First-principles data

Formula, Symmetry, System, Functional, Remark, Result, measured
wurtzite Si0.5Ge0.5, #186, -, HSE06, -, calculated energy gap 1.02 eV, "Si0.5Ge0.5 (alloy, amorphous): optical gap = 1.43 eV (film, hydrogenated a-Si,Ge:H, about 50 at.% Ge, magnetron sputtered, Tauc plot)"
K2Be2AsBi, #187, -, PBE, -, V/N 26.7 Å3/atom, -
SnSi5C6, #156, -1.2% isotropic strain within the (0001) plane, PBE+D3, doubtful: it includes the strain energy of another functional's geometry, strain energy Es 3.911 meV/atom, -
Cu2HgCl4, #121, -, GFN1-xTB (tight binding), doubtful: it relaxed to a cell whose proportions differ from the given one's by over 8%, calculated energy gap 1.76 eV, -
Cd2Ga2O5, P-3m1, at 6 GPa, rev-vdW-DF2, -, ΔV/V0 -5.683 %, -
HfPdTi, #62, P = 10 GPa, r²SCAN+D3(BJ), -, V/N 17.0 Å3/atom, -
ordered CdSe0.75Te0.25, #156, -, PET-OMat-S+D3(BJ) (machine-learned potential), without LO-TO splitting, highest Γ-point phonon frequency 193 cm^-1, -
MoTi3Si2Ge2, #25, -, r2SCAN, -, enthalpy of formation -0.37 eV/atom, -
As2GaAl2N5, #160, -, LDA, -, V/N 12.6 Å3/atom, -
HfSiC2, #156, -, PET-MAD-S 1.6 (machine-learned potential), -, enthalpy of formation -0.22 eV/atom, -
TcN, #194, -, vdW-DF2, -, density of electronic states g(E) within roughly 0.2 eV on either side of the Fermi level 0.798 states/eV per atom; avg. Fermi velocity vF 4.577 10⁵ m/s, -
YSc6N7, #12, -, PBEsol, -, shortest bond length from Y to its first coordination sphere 2.328 Å; longest Y–neighbour distance in the first coordination sphere 2.334 Å, -
ordered Ge0.4Si0.6, #166, +3% isotropic strain within the (11-20) plane, PET-OMAD-S (machine-learned potential), -, V/N 22.0 Å3/atom, -
TiTaGe4, #22, -0.5% isotropic strain within the (100) plane, PBE, -, longest Ta–neighbour distance in the first coordination sphere 2.919 Å; (100) out-of-plane strain 0.289 %, -
InSbSeTe2, R3m, +0.75% uniaxial strain along [1-100], PBE+D3(BJ), -, average transverse strain -0.282 %, -
Nb2ZrSiO8, Pmm2, on the lattice of Nb2ZrTiO8, PBE, doubtful, density of electronic states g(E) within roughly 0.4 eV on either side of the Fermi level 0.451 states/eV per atom, -